Ru3Co6Cu5 (P3m1), Au substituting for Ru (site 2 of 3), 11.1% Au; r2SCAN meta-GGA; electronic density of states near the Fermi level (within about 0.4 eV): 0.764 states/eV per atom; electron spin polarization in an energy window around E_F: -22.09 %; maximum local spin moment: 1.951 μ_B
tetragonal SnAg2BeTe4 (I-42m, no. 121); r2SCAN meta-GGA (remark: doubtful: the average over energy may be far from the value at the Fermi level itself, and can even change the other way); electronic density of states near the Fermi level (within about 0.4 eV): 0.185 states/eV per atom
cubic AlIrMnNb (F-43m, no. 216), gallium replacing aluminum, 25% Ga substitution; M11-L (remark: doubtful: the average over energy may be far from the value at the Fermi level itself, and can even change the other way); electronic density of states near the Fermi level (within about 0.4 eV): 0.111 states/eV per atom
orthorhombic ordered Ta5Ge2.5Si0.5 (F222, no. 22), zirconium replacing tantalum (4-fold site), 1 out of 20; GGA-PBEsol; electronic density of states near the Fermi level (within about 0.4 eV): 0.346 states/eV per atom
orthorhombic Al6Fe (Cmcm, no. 63), zinc replacing aluminum (site 2 of 3), 1 out of 24; BEEF-vdW; electronic density of states near the Fermi level (within about 0.4 eV): 0.323 states/eV per atom
A15 SnV3 (Pm-3n, no. 223), chromium replacing tin, 1 out of 8; OFR2; electronic density of states near the Fermi level (within about 0.4 eV): 1.232 states/eV per atom
trigonal Pt4TiSe8Te2 (P3m1, no. 156), neutral selenium-on-platinum antisite defect (site 3 of 4), 45-atom host supercell; r²SCAN+D3(BJ); electronic density of states near the Fermi level (within about 0.4 eV): 0.314 states/eV per atom; electron spin polarization in an energy window around E_F: 8.38 %; net spin magnetic moment per cell: 0.301 μ_B; maximum local spin moment: 0.113 μ_B
α-MoB2 (P6/mmm), Sc substituting for Mo, 1 in 8; optPBE-vdW; electronic density of states near the Fermi level (within about 0.4 eV): 0.453 states/eV per atom
monoclinic RuHfGe (Cc, no. 9), bismuth replacing germanium (next to 3 Hf and 6 Ru), 1 out of 12; r2SCAN meta-GGA; electronic density of states near the Fermi level (within about 0.4 eV): 0.330 states/eV per atom
trigonal BiInAuNi3 (P3m1, no. 156), neutral nickel-site vacancy (next to 2 Au, 3 Bi, 3 In and 6 Ni), 36-atom host supercell; r²SCAN+rVV10; electronic density of states near the Fermi level (within about 0.4 eV): 0.545 states/eV per atom
trigonal Nb2Ru3Cu3 (P-3m1, no. 164); DFT-LDA; electronic density of states near the Fermi level (within about 0.4 eV): 0.601 states/eV per atom
tetragonal Ga2CuRh2MnTi2 (P-4m2, no. 115), neutral copper-site vacancy, 32-atom host supercell; GGA-PBEsol; electronic density of states near the Fermi level (within about 0.4 eV): 0.468 states/eV per atom
orthorhombic Ni4PtFe3 (Pmmm, no. 47), neutral nickel-site vacancy, 32-atom host supercell; GGA-PBEsol; electronic density of states near the Fermi level (within about 0.4 eV): 0.961 states/eV per atom; electron spin polarization in an energy window around E_F: -46.18 %; net spin magnetic moment per cell: 43.77 μ_B; maximum local spin moment: 2.928 μ_B
trigonal PdScSi (P31m, no. 157), neutral palladium-site vacancy, 27-atom host supercell; GGA-PBEsol; electronic density of states near the Fermi level (within about 0.4 eV): 0.545 states/eV per atom
orthorhombic SnSi5C4Ge2 (Pmm2, no. 25); GFN1-xTB (tight binding); electronic density of states near the Fermi level (within about 0.4 eV): 0.055 states/eV per atom
orthorhombic Pd3NaGe2 (Imma, no. 74), cobalt replacing palladium (site 2 of 2), 1 out of 18; HSE06 hybrid DFT; electronic density of states near the Fermi level (within about 0.4 eV): 0.201 states/eV per atom
monoclinic Y4AsPSe2 (P2/m, no. 10), sulfur replacing phosphorus, 1 out of 4; HSE06 hybrid DFT; electronic density of states near the Fermi level (within about 0.4 eV): 0.280 states/eV per atom
Zr3AlN (Cmcm), S substituting for N, 1 in 6; optB86b-vdW; electronic density of states near the Fermi level (within about 0.4 eV): 0.611 states/eV per atom
tetragonal AgPd14Sc (P4/mmm, no. 123), neutral palladium-site vacancy (site 4 of 5), 32-atom host supercell; optB88-vdW; electronic density of states near the Fermi level (within about 0.4 eV): 1.222 states/eV per atom
tetragonal Al2Pd9Nb (P4/mmm, no. 123), neutral niobium-site vacancy, 48-atom host supercell; HSE06 hybrid DFT (remark: doubtful: the cells may differ in a second way, such as a distortion that only some of them made, so their differences needn't come from the stated change); electronic density of states near the Fermi level (within about 0.4 eV): 0.340 states/eV per atom
cubic AlZnPdTi (F-43m, no. 216), neutral aluminum-site vacancy, 32-atom host supercell; HSE06 hybrid DFT; electronic density of states near the Fermi level (within about 0.4 eV): 0.290 states/eV per atom
rhombohedral Au3Sb2 (R-3m, no. 166), gallium replacing antimony, 1 out of 14; r²SCAN+SOC; electronic density of states near the Fermi level (within about 0.4 eV): 0.429 states/eV per atom
Nb4MoS10 (R3m), neutral Nb vacancy (site 3 of 4), 45-atom cell; GFN1-xTB (tight binding); electronic density of states near the Fermi level (within about 0.4 eV): 0.663 states/eV per atom
CaPd6As4 (P-6m2), Zn substituting for As (9-fold site), 1 in 12; HSE06 hybrid DFT; electronic density of states near the Fermi level (within about 0.4 eV): 0.358 states/eV per atom